Task: estimate the PET-MAD-S 1.6 (machine-learned potential) result for neutral antisite Cu on the Si sublattice (5-fold site) in Sr2Pd4CuSi3 (strontium palladium copper silicide) (P-4m2, #115) (30-atom cell, from the pure elements).
Answer: formation energy 1.17 eV

Q: What does r2SCAN+D3(BJ)-ATM give for the (110) surface of Sc4AuGa3 (P4/mmm) (9.4 Å film) (remark: doubtful: it includes the strain energy of another functional's geometry)?
A: The surface energy is 1.40 J/m2.

Q: What does GGA-PBEsol give for neutral antisite Rh on the Te sublattice (site 1 of 2) in La4RhPtTe2 (lanthanum rhodium platinum telluride) (P2/m, #10) (32-atom cell, from the pure elements)?
A: The formation energy is 3.02 eV.

Task: estimate the HSE result for ordered Hf0.5Ti0.5Te (P-62m, #189).
Answer: density of states within about 0.4 eV of the Fermi level 0.208 states/eV per atom and energy of mixing from TiTe and HfTe in the P-6m2 structure 18.10 meV/atom

Q: What does r2SCAN+rVV10 give for In at the Sn position (site 1 of 2) in MoReSn2S8 (molybdenum rhenium tin sulfide) (P1, #1) (1 in 6)?
A: The substitution energy is -0.03 eV.

Q: What does r2SCAN+SOC give for the (11-20) surface of KCdSbCl6 (P312) (10.3 Å film) (remark: doubtful: it includes the strain energy of another functional's geometry)?
A: The surface energy is 0.16 J/m2.

Q: What does PET-OMat-S (machine-learned potential) give for the neutral Ti vacancy in intermetallic TiNbCo5Al (P4/mmm, #123) (32-atom cell, from the pure elements)?
A: The formation energy is 2.72 eV.

Q: What does PBEsol+DMFT give for the (10-11) surface of Co2Cu2Al (R-3m) (4.4 Å film)?
A: The largest lasting moment of a d shell in the paramagnet is 1.048 μB, the largest instantaneous moment of a d shell is 1.630 μB and the mass enhancement of the quasiparticles is 2.374.

Task: estimate the HSE result for Sn at the Al position in intermetallic Sc3Zn8Al (R3m, #160) (1 in 4).
Answer: substitution energy 0.20 eV

Task: estimate the rev-vdW-DF2 result for BaAs2P (C2/m, #12).
Answer: calculated widest gap near the Fermi level 0.370 eV and calculated gap between filled and empty levels 0.370 eV

Task: estimate the GGA-PBEsol result for Ta at the Mo position in Mg2Mo3O8 (magnesium molybdenum oxide) (P6_3mc, #186) (1 in 6) (remark: doubtful: this method may have relaxed the cell to another structure than the given one).
Answer: substitution energy -1.49 eV

Task: estimate the r²SCAN result for the (110) intermetallic TaPt surface (P4/mmm, #123) (17.8 Å film).
Answer: work function 4.53 eV